Calculated properties

formula & space group & system & method & remark & result \\
\hline
CuPtOSe & R3m, no. 160 & - & PET-OMat-S (machine-learned potential) & without LO-TO splitting & highest phonon wavenumber at q = 0 (without LO–TO splitting) 528 1/cm \\
Pb2Si3C5 & C2, no. 5 & - & PBE & - & hole conductivity effective mass (directional harmonic mean) 0.534 m₀ \\
B2 MnNi & Pm-3m, no. 221 & +2% isotropic strain within the (001) plane & MEAM (force field) & without LO-TO splitting & highest phonon wavenumber at q = 0 (without LO–TO splitting) 315 1/cm \\
Zn3S2Se & Imm2, no. 44 & -3% isotropic strain within the (010) plane & PBEsol & without LO-TO splitting & highest phonon wavenumber at q = 0 (without LO–TO splitting) 338 1/cm \\
Ta2Si & I4/mcm, no. 140 & +1.5% isotropic strain within the (001) plane & PET-OMAD-S (machine-learned potential) & - & strain energy 6.441 meV/atom; ⟨σ∥⟩ (tension positive) 4.333 GPa \\
HfZrSSe3 & P3m1 & - & r2SCAN & - & calculated minimum vertical band gap 1.231 eV \\
V2Pr5As6 & Pbam, no. 55 & - & PBE & 4f levels left out & calculated gap between occupied and unoccupied bands at the sampled k-points (may overestimate the band gap, reported as 0 below 0.1 eV) 0.00 eV \\
BiSbS3 & - & free-standing 2D crystal & MS2 & - & conduction band minimum below the vacuum level 5.06 eV \\
CoIr2Si6 & P-3m1 & - & PBE & - & lattice parameter a 3.960 Å; cell length c 9.790 Å; density ρ 7.644 g/cm^3; mean nearest-neighbour distance 2.388 Å; shortest Si–neighbor distance in the first coordination shell 2.293 Å; largest Si–ligand distance in the first coordination shell 2.917 Å \\
TiTaBa2O6 & Fm-3m, no. 225 & - & PBE & - & mean density of states in a window of roughly ±0.2 eV centred on EF 0.239 states/eV per atom; isotropic shear modulus μ (Hill approximation) 98.63 GPa; E_VRH 246.2 GPa; elastic stiffness c11 295.8 GPa; elastic stiffness c12 96.57 GPa; elastic stiffness c44 97.98 GPa \\
CuLaOSe & P4/nmm, no. 129 & -2% [100] uniaxial strain & PBEsol & - & lowest optical-branch frequency at the BZ center (negative for an imaginary mode) 61.17 1/cm; ε∞ (isotropic average) 8.274; polarization-averaged long-wavelength refractive index 2.877 \\
Ti2SrBaO6 & Pm, no. 6 & - & PBEsol & doubtful & hole conductivity effective mass (directional harmonic mean) 1.179 m₀ \\